| Formula | Space group | Case | Method | Remark | Result |
|---|---|---|---|---|---|
| YRu₄P₁₂ | Im3̄ | sulfur on the phosphorus site, sublattice concentration 1/24 | r2SCAN+SOC | doubtful: it includes the strain energy of another functional's geometry | substitutional energy -0.29 eV |
| MgHfAs₂ | R3̄m | (112̄0) slab, thickness t = 7.6 Å | r2SCAN | - | VBM depth below vacuum 4.66 eV |
| K4CdBr6 | R-3c | neutral K interstitial, 44-atom cell | r2SCAN+D3(BJ)-ATM | - | net spin magnetisation per cell 1 Bohr magnetons; maximum local spin moment 0.436 Bohr magnetons |
| CsCl-type VRu | - | molybdenum on the ruthenium site, sublattice concentration 1/16 | r2SCAN | - | density of states within about 0.4 eV of the Fermi energy 1.306 states/eV per atom |
| In8Te2Se3S3 | Cm | sheet, 1 layer | HISS | - | theoretical electronic band gap 2.28 eV |
| Ti₃Ni₂Si₄ | C2/m | - | AM05 | doubtful: it includes the strain energy of another functional's geometry | enthalpy of formation -0.80 eV per atom |
| GaAlS₂Se | Cm | - | PET-OMat-S+D3(BJ) (machine-learned potential) | without LO-TO splitting | ω_max(Γ) 492 cm-1 |
| GaAl₄B₃P₈ | Cm | neutral phosphorus vacancy (site 5 of 6), cell size N_atoms = 32 | PBEsol | - | theoretical gap between the highest occupied and lowest unoccupied levels 0.000 eV |
| In₇GaAs₅Sb₃ | Pm | neutral arsenic on the antimony site (site 2 of 3), cell size N_atoms = 32 | r2SCAN | - | average outward relaxation of the first-neighbor shell around the defect -0.138 Å; greatest distance moved by any host atom 0.169 Å |
| Ba₂AgO₄ | I4/mmm | (001) slab, thickness t = 19.3 Å | r2SCAN-L | - | work function Φ 3.46 eV |
| Hf₂Sn₃S₉Se | Cm | - | rev-vdW-DF2 | - | reciprocal of the direction-averaged inverse hole effective mass 0.614 m0 |
| D019 Fe3Ga | P63/mmc | Mg substituting for Fe, 1 in 18 | HSE06 | - | density of states within about 0.4 eV of the Fermi energy 0.360 states/eV per atom; spin polarisation in the vicinity of the Fermi level -36.53 %; net spin magnetisation per cell 46.74 Bohr magnetons; maximum local spin moment 3.011 Bohr magnetons |